Simulation summary

Calculations on Sn substituting for Si in Rh2Si (space group Pnma) (1/8 substitution) with r2SCAN yield a density of states within about 0.4 eV of the Fermi level of 0.646 states/eV per atom.
Calculations on Pt8AgAu (space group P2/m) with r2SCAN yield a density of states within about 0.4 eV of the Fermi level of 1.168 states/eV per atom, a shear modulus (Hill average) of 53.84 GPa, a Young's modulus (Hill average) of 150.1 GPa, an energy of mixing from Pt4Ag and Pt4Au in the R-3m structure of -6.981 meV/atom, a Poisson's ratio (Hill average) of 0.394 and a longitudinal speed of sound in a polycrystal of 3.938 km/s.
Calculations on Zn substituting for In (next to 2 In and 10 Ir) in Ir5In3 (space group Cmmm) (16.7% Zn-doped) with LDA yield a density of states within about 0.4 eV of the Fermi level of 0.965 states/eV per atom.
Calculations on La5CoAu2 (space group Pbam) with rMS-RPBEl yield a density of states within about 0.4 eV of the Fermi level of 1.029 states/eV per atom.